Calculated properties

We ran HSE06 defect energies in mass action on Al-doped 4H-SiC (10^20.3 cm⁻³) grown at 2100 °C with an anion share of 1 and found that its base-10 logarithm of the hole concentration per cm³ is 19.37 and its solute supersaturation Δμ is 0.0955 eV.